Q: What does PBEsol give for strontium chromate(VI) (Pnma, no. 62) (remark: doubtful)?
A: The orientationally averaged effective hole mass (harmonic average) is 2.288 m0.

Task: estimate the revTPSS result for BaIn2O4 (P2_1/m, no. 11).
Answer: orientationally averaged effective hole mass (harmonic average) 1.435 m0

Q: What does rMS-RPBEl give for HfMg4O8Si (P3m1, no. 156)?
A: The orientationally averaged effective hole mass (harmonic average) is 3.042 m0.

Task: estimate the mTASK result for B2O9S2 (C2, no. 5) (under biaxial strain of +0.5% in the (001) plane).
Answer: orientationally averaged effective hole mass (harmonic average) 2.886 m0

Task: estimate the LDA result for Ag6F8Sr (R-3, no. 148) (remark: doubtful).
Answer: orientationally averaged effective hole mass (harmonic average) 5.672 m0

Q: What does HLE16 give for Mg3Cd4Se7 (R3m) (on the lattice of Mg3Zn4Se7)?
A: The orientationally averaged effective hole mass (harmonic average) is 0.635 m0.

Q: What does PBEsol give for AgZn2GaS2Se2 (Cm)?
A: The orientationally averaged effective hole mass (harmonic average) is 0.276 m0.

Task: estimate the r2SCAN result for AlAs2In2P (P3m1, no. 156) (at a pressure of 1.5 GPa).
Answer: orientationally averaged effective hole mass (harmonic average) 0.189 m0